{"compound": "hexagonal Zr3NiPtCuAl3", "space_group": "P-6", "method": "r2SCAN", "NN Ni–Al separation [Å]": 2.52, "NN Cu–Al separation [Å]": 2.58, "NN Pt–Al separation [Å]": 2.60, "NN Zr–Ni separation [Å]": 2.72}
{"compound": "monoclinic CsCo2ScCl8", "space_group": "C2/m", "method": "r2SCAN+U+rVV10", "NN Co–Cl separation [Å]": 2.21, "NN Sc–Cl separation [Å]": 2.47, "NN Cs–Cl separation [Å]": 3.49}